Formula; Symmetry; System; Theory; Remark; Result
amorphous InGaZnO4 of low density (5.24 g/cm³); -; O atom (bonded to 1 Ga and 3 Zn at 1.82 to 2.09 Å), defect-free, quenched sample 4; r2SCAN; "such values missed their lab check; a learned potential made the glass"; "¹⁷O quadrupolar coupling constant C_Q -2.92 MHz; η_Q 0.84"
amorphous In-Ga-Zn oxide (In:Ga:Zn = 5:1:3); -; "O atom (bonded to 2 In and 2 Zn; to 2 In and 3 Zn without the defect; 2.72 Å from the defect) at an O vacancy holding one H (charge -1; as H on metal; the missing O was bonded to 3 In and 1 Zn; nearest metals In at 1.9 Å, Zn at 2.3 Å, In at 2.3 Å, In at 2.5 Å and In at 3.7 Å)"; r2SCAN; "such values missed their lab check; a learned potential made the glass; it may ionize in a larger cell; metals trap two of the electrons, and in HSE06 such forms are almost never as stable as charge +1"; "¹⁷O quadrupolar coupling constant C_Q 1.53 MHz; η_Q 0.77"
the gas-phase silylation ScCl3 + Si2H6 → Sc(SiH3)Cl2 + SiH3Cl; -; -; ωB97M-V//ωB97X-D3(BJ); not checked against measurements; "Δ_rH(298 K) 128.0 kJ mol⁻¹; Gibbs free energy change for the reaction at 100 °C and 1 bar 120.1 kJ mol⁻¹; Gibbs free energy change for the reaction at 200 °C and 1 bar 118.6 kJ mol⁻¹; Gibbs free energy change for the reaction at 300 °C and 1 bar 117.2 kJ mol⁻¹; Gibbs free energy change for the reaction at 400 °C and 1 bar 115.9 kJ mol⁻¹"
SiH3Cl adsorbed on amorphous HfO2 with 6.7 OH per nm²; -; coverage 0.84 per nm², intact; r²SCAN+rVV10; "one small patch, and a learned potential made the glass; at best metastable, as a reacted form is lower in r2SCAN+rVV10"; "net QTAIM charge of the adsorbate 0.04 e; vacuum level shift upon adsorption 0.93 eV"
gaseous benzotriazole; -; N atom (bonded to N and C), single molecule in vacuum; RPBE ΔSCF on r²SCAN+rVV10 geometries; -; "N 1s core-electron binding energy (CEBE) relative to vacuum after calibration to a single measured line 405.04 eV; N 1s core-level shift with respect to N bound to 3 H atoms in gaseous NH₃ -0.48 eV"
Rh₅Ge₃; Pbam; r2SCAN cell and atomic positions, with b > a > c; HSE06 + Boltzmann transport with a constant mean free path; the same calculation in r2SCAN missed its lab check; "apparent charge-carrier density from the modulus of the mean Hall constant at 295 K 8.57 ×10²² cm⁻³; μ_H/λ at 295 K (mean free path λ in nm) 0.353 cm²/Vs"
diamond cubic Si; Fd3̄m; (In_Si + B_Si) complex, charge -1, spin 1/2, about C3v symmetry, nucleus: B with 3 Si at 2.04 Å and 1 In at 2.46 Å, part of the defect and with the most spin; DD-PBE0 on HSE06 geometries; -; "isotropic hyperfine parameter a for ¹¹B 19.7 MHz; b(¹¹B) (A∥ = a + 2b) 14.7 MHz; ¹¹B quadrupolar coupling constant C_Q 1.37 MHz; Voronoi spin population of the atom 0.255 electrons"
clean Ru(0001); -; "reaction Ru(C6H6)(chd) → Ru(chd)* + C6H6* (Ru(C6H6)(chd) = (benzene)(1,3-cyclohexadiene)ruthenium) at a full inhibitor layer of acetic acid (bound by AcOH → C2H3O2* + ½ H2; 7.6 per nm²), in-plane cell area 1.57 nm², pressure of the gas 10 Pa"; transition-state theory on r²SCAN+rVV10; "not checked against measurements; a structure isn't fully relaxed; a surface atom is drawn up, over an unknown barrier; from a constrained structure, not a true saddle; the top may be a constrained point on the way into the layer; with estimated vibrations"; "log10 of the prefactor of the reaction from the adsorbed state in s⁻¹ at 250 °C 12.9; log10 of the rate constant from the adsorbed state in s⁻¹ at 250 °C -44.9"